[a mean-field microkinetic model on r2SCAN+rVV10//rev-vdW-DF2 (worse than guessing on published processes)] thermal ALD of MoSi2 on Si-terminated hexagonal MoSi2(10-11) from Mo((CH3)3CN)2(N(CH3)2)2, then SiH3N(CH3)2, doses: 10 Pa for 2 s then 100 Pa for 10 s, with 5 s purges (remark: this model missed its lab check; growth from the precursor alone may be false; the model has no sink for the precursor's carbon, so any that stays limits growth; saturation is unsure, as dense layers rebuild the surface; self-limited growth, off the film's composition, with solid C favoured): net Mo gain per ALD cycle at a substrate temperature of 400 °C = 7.1 atoms/nm², net Si gain per ALD cycle at a substrate temperature of 400 °C = 0.00 atoms/nm²
[a mean-field microkinetic model on RPBE//rev-vdW-DF2 (worse than guessing on published processes)] thermal ALD of Mo on Mo(111) using MoF₆ and Si₂H₆, doses: 10 Pa for 2 s then 100 Pa for 10 s, with 5 s purges (remark: this model missed its lab check; some by-products' volatility is assumed; saturation is unsure, as dense layers rebuild the surface; self-limited growth, with solid Mo3Si favoured): net Mo gain per ALD cycle at a substrate temperature of 200 °C = 4.1 atoms/nm²
[a mean-field microkinetic model on rev-vdW-DF2 (worse than guessing on published processes)] thermal ALD of Mo5Si3 on Si-terminated Mo5Si3(110) from MoF6, then SiH4, doses: 10 Pa for 2 s then 100 Pa for 10 s, with 5 s purges (remark: this model missed its lab check; some by-products' volatility is assumed; saturation is unsure, as dense layers rebuild the surface; self-limited growth, off the film's composition; the amount may depend on the film's assumed reach): net Mo gain per ALD cycle at a substrate temperature of 300 °C = 14 atoms/nm², net Si gain per ALD cycle at a substrate temperature of 300 °C = 29 atoms/nm², net Mo gain per ALD cycle at a substrate temperature of 400 °C = 10 atoms/nm², net Si gain per ALD cycle at a substrate temperature of 400 °C = 20 atoms/nm²